Calculated properties

r²SCAN predicts that a Zn atom (bonded to 4 O; 3.36 Å from the defect) at an O vacancy holding one H (charge -1; as H on metal; the missing O was bonded to 1 In and 2 Ga; nearest metals Ga at 1.5 Å, Ga at 1.7 Å, In at 2.7 Å, Zn at 3.1 Å and In at 3.5 Å) in amorphous In-Ga-Zn-O (In:Ga:Zn = 1:3:2) (remark: not checked against measurements; a learned potential made the glass; metals trap two of the electrons, and in HSE06 such forms are almost never as stable as charge +1; without the cell's charged background, about 0.2 eV higher per unit of positive charge; with the core hole its sign may differ) has an initial-state Zn 1s core-level binding energy shift relative to the Zn average in the defect-free film of 0.42 eV and a ΔEB(Zn 1s, initial state) with respect to the same site in the defect-free cell of -0.09 eV.